Simulation summary

Task: estimate the r2SCAN+rVV10 result for SiH2(NEt2)2 adsorbed on α-cristobalite SiO2(101) with 4.9 Si-CH3 per nm² (coverage 0.61 per nm², intact) (remark: not checked against measurements).
Answer: energy of adsorption, negative when adsorption is favorable -0.57 eV

Task: estimate the RPBE on rescaled r2SCAN geometries result for one O atom captured by the N monovacancy in TaN (P-62m, No. 189) (O neighboring 5 Ta, incl. N vacancy formation, μ_O from O2(g), μ_N from pure N) (remark: not checked against measurements).
Answer: energy of solution ΔE_sol (ZPE not included) -0.56 eV and heat of solution with the ZPE correction calculated in r2SCAN -0.51 eV

Task: estimate the RPBE on rescaled r2SCAN geometries result for a free-standing 3.91 nm thick (111) film of Al (Fm-3m) (17 atomic layers) (remark: not checked against measurements).
Answer: E − E_bulk per atom at 0 K 0.039 eV per atom and effective surface energy γ_eff at 0 K (excess energy per nominal area) 0.74 J m⁻²

Task: estimate the GGA-PBEsol result for the jump of one host Al atom into a neighboring Al vacancy in Cu3Al (Pmmn) (3.63 Å jump with fractional vector -0.5, -0.5, -0.33, with the a axis shorter than b) (remark: not checked against measurements).
Answer: migration barrier 3.12 eV

Q: What does HSE06 ΔSCF give for the mean line of the regular O atoms inside the amorphous SiO2 in a stack of SiO2 on the polar faces of Al0.25Ga0.75N (remark: one small model of the interface)?
A: The energy separation between the O 1s core level and the Al0.25Ga0.75N VBM, after calibration to one experimental XPS peak is 529.44 eV.

Task: estimate the LAK on r2SCAN geometries result for an O atom (bonded to 1 Ga and 2 Zn; 3.21 Å from the defect) at interstitial H (charge +1; as a hydroxyl; nearest metals Ga at 2.5 Å, Zn at 2.6 Å, In at 2.7 Å, Zn at 2.8 Å and In at 3.0 Å) in a-InGaZnO (In:Ga:Zn = 2:1:1) (remark: such values missed their lab check; a learned potential made the glass; includes a lasting rearrangement of the glass).
Answer: ¹⁷O quadrupolar coupling constant C_Q 3.74 MHz

Q: What does rev-vdW-DF2 give for CH2C adsorbed on Si/Ti-terminated C54-TiSi2(131) (axes a < b < c)?
A: The d_min(C–Si), adsorbate C to surface Si is 1.90 Å, the d_min(C–Ti), adsorbate C to surface Ti is 2.24 Å, the length of the C–C bond in the adsorbed state is 1.39 Å and the max. C-H bond length (adsorbate) is 1.10 Å.

Q: What does TASK on r2SCAN geometries give for Ge-doped SnO2 (P42/mnm, 4.17% of Sn sites substituted, 1.1×10²¹ cm⁻³) (regularly spaced neutral dopants, constrained to the pristine r2SCAN cell, no SO coupling) (remark: not checked against measurements)?
A: The host-core-aligned shift of the valence band maximum (VBM) with doping is 0.064 eV, the unfolded weight at the valence band edge Ev is 97 %, the Ge character at the top of the valence band is 0.0 %, the ΔEC on doping (host-core aligned) is -0.079 eV, the spectral weight retained by the conduction band edge is 99 % and the CBM weight on Ge is 3.0 %.

Task: estimate the RPBE//r2SCAN+rVV10 result for hydroxylated monoclinic HfO2(-111), with 2.3 terminal OH and 2.3 bridging OH per nm², after replacing 3.1 OH per nm² by Br (lateral cell area of 1.31 nm²).
Answer: E_vac(modified) − E_vac(unmodified), each relative to the potential deep in the slab 0.74 eV

Q: What does optB86b-vdW give for a parallel bilayer of H-MoTe2 midway between AbA BcB and AbA CaC stacking (1 GPa out-of-plane compression, bottom-to-top site notation, anions capitalized) (remark: not checked against measurements; sensitive to the choice of valence shells)?
A: The relative enthalpy ΔH with respect to AbA BcB stacking is 31.95 meV per unit cell and the interlayer distance between facing atomic planes is 3.447 Å.

Q: What does r²SCAN give for interstitial C in monoclinic ZrO2 (P21/c) (charge +2, C1 symmetry, atom: the defect's C, with 2 O and 2 Zr as neighbours)?
A: The Einstein frequency along the stiffest axis (all other atoms fixed) is 1072 1/cm, the ν̃_E (intermediate-stiffness axis, all other atoms fixed) is 983 1/cm and the Einstein-oscillator wavenumber ν̃_E for one atom vibrating along its axis of smallest force constant in an otherwise rigid lattice is 553 1/cm.

Q: What does ωB97M-V/SMD//B3LYP-D4 with 12 explicit outer waters and a learned potential's vibrations give for the aqueous conversion of [Sn(C2H3N3)(OH)(H2O)2]⁺ (seesaw, singlet, ligand bound by 1 ring N, protonated at ring N) to [Sn(C2H3N3)(OH)(H2O)]⁺ (trigonal pyramidal, singlet, ligand bound by 1 ring N, protonated at ring N) (balanced by liquid water; ligand, in any protonation state: 1,2,4-triazole) (remark: not checked against measurements; unsure by about 10 kJ/mol)?
A: The ΔG° at 25 °C is 8.0 kJ mol⁻¹.

Q: What does r²SCAN give for an O atom (bonded to 1 Ga and 3 Zn; 2.51 Å from the defect) at interstitial H (charge -1; as H on metal; nearest metals Zn at 1.6 Å, Zn at 1.9 Å, In at 2.5 Å, Zn at 2.7 Å and In at 2.8 Å) in amorphous InGaZnO4 (cooled at 3 K/ps) (remark: such values missed their lab check; a learned potential made the glass; usually not the lowest form at this charge; includes a lasting rearrangement of the glass)?
A: The ¹⁷O quadrupolar coupling constant C_Q is 2.01 MHz and the asymmetry parameter of the nuclear quadrupole interaction is 0.28.

Q: What does DFT-LDA give for w-Al0.75Sc0.25N:Ga with Ga at 8.33% of cation sites (no applied stress, one SQS realization with cell contents Al32Sc12Ga4N48)?
A: The piezoelectrically stiffened longitudinal sound velocity along the c axis is 8.85 km/s.

Task: estimate the r²SCAN result for GaN (P63mc) (wurtzite structure, in hydrostatic tension).
Answer: separation of the gallium–nitrogen neighbours most extended by the load under a mean linear strain of 10% 2.161 Å, separation of the gallium–nitrogen neighbours most extended by the load under a mean linear strain of 12% 2.204 Å and separation of the gallium–nitrogen neighbours most extended by the load under a mean linear strain of 12.5% 2.270 Å

Q: What does PBEsol on rescaled r2SCAN geometries give for a free-standing (100) slab, 1.83 nm thick, of ZrN (Fm-3m, No. 225) (8-layer slab at 300 K, current in the [011] direction) (remark: not checked against measurements)?
A: The width-normalized ballistic conductance is 24.3 G₀/nm, the G_ballistic/A is 1.03 ×10¹⁵ S/m², the ballistic conductance per unit area relative to bulk is 0.904 and the electrical conductivity normalized to the bulk value for the same constant relaxation time is 0.831.